Calculated properties

DFT-r2SCAN gives ordered Mg0.25Cd0.75O [#156] a bulk modulus K of 109 GPa.
When ScAlO3 (Pnma) is measured, the transverse speed of sound is 4.86 km/s (polycrystal, bulk density 4.15 g/cm3). When ScAlO3 (perovskite, Pnma) is measured, the shear modulus is 140 GPa (isotropic aggregate) and the longitudinal speed of sound is 10.08 km/s (isotropic aggregate value). rigid-ion Morse (force field) gives ScAlO3 [Cm] a polycrystalline shear modulus in the Voigt-Reuss-Hill approximation of 73.66 GPa, a Young's modulus (Voigt–Reuss–Hill average) of 194.0 GPa, a Poisson's ratio (Hill) of 0.317, a longitudinal acoustic velocity (polycrystalline average) of 8.546 km s⁻¹, a S-wave velocity of the polycrystalline material of 4.426 km s⁻¹ and a Debye temperature derived from elastic moduli of 671.6 K.
DFT-PBE gives β-V2N a density of electronic states g(E) within roughly 0.2 eV on either side of the Fermi level of 0.562 states/eV per atom.
MACE-MPA-0 (machine-learned potential) predicts that Co3Pd [#65] (remark: without LO-TO splitting) has a maximum zone-center phonon frequency (no LO-TO splitting) of 242 cm⁻¹.